Calculated properties

(H$_3$O)SiH$_3$F$_2$ (P1) by r2SCAN+D4 → density 1.40 g/cm³, energy above competing phases 237 meV/atom